Compound & Space group & Case & Functional & Remark & Result \\
\hline
(Lu0.35In0.65)2Si2O7 & #12 & random alloy & HSE06 & - & calculated band gap with SOC 5.06 eV; calculated bandgap bowing coefficient b 1.25 eV; optical bowing coefficient including spin–orbit interaction 1.38 eV \\
Hg0.486Zn0.514Te & F-43m & random alloy & HSE06 & - & calculated band gap with SOC 0.78 eV; calculated bandgap bowing coefficient b 0.43 eV \\
Ge0.119Ti0.881O2 & #136 & random alloy & HSE06 & - & calculated band gap with SOC 3.43 eV \\
ZrO1.25S0.75 & P21/c & random alloy & HSE06 & The cell didn't keep the structure that is given, since its atoms moved up to 1.4 Å from their sites, so its values are those of a distorted form & calculated band gap with SOC 2.54 eV \\